Computed values

r²SCAN+rVV10 gives Mg<sub>3</sub>NF<sub>3</sub> (space group No. 221) a net spin moment of 0.0 μ_B/atom.

r²SCAN+rVV10 gives Ba<sub>7</sub>Zn<sub>2</sub>In<sub>4</sub>Sn<sub>6</sub>Br<sub>2</sub> (space group No. 166) a formation energy of -0.9 eV/atom.

DD-r²SCANH with spin-orbit coupling gives Na2HfMoO6 (space group P21/c) a difference between the lowest direct and fundamental band gaps (E<sub>dir</sub> − E<sub>g</sub>) in DD-r2SCANH of 0.02 eV.

r2SCAN predicts that Ba4Sr5Cd3Mo4O24 (space group P-1) has a net spin moment of 0.0 μ_B/atom.

r2SCAN gives the (0001) surface of La<sub>5</sub>Si<sub>3</sub>O<sub>13</sub> (space group No. 176) an E<sub>ad</sub> (intact CH<sub>4</sub>, r2SCAN) of -0.20 eV.

r2SCAN predicts that KGdO<sub>2</sub> (space group No. 166) has a maximum local moment m<sub>max</sub> of 6.86 μ_B, a magnetization of 0.00 T and an energy by which FM order is favored over the best competing order of -4 meV per magnetic atom.

r²SCAN+U predicts that a neutral vacant nickel site in CaNiO<sub>2</sub> (space group No. 166) has a total magnetic moment difference (cell with one vacancy minus perfect cell) of 4 μ_B.

r2SCAN gives interstitial N in Ca3Ga (space group Pnma) (remark: in a cell of 16 atoms) a binding energy E<sub>b</sub> of one inserted N atom of 2.57 eV and a relaxation volume of one N interstitial of -12.7 Å³.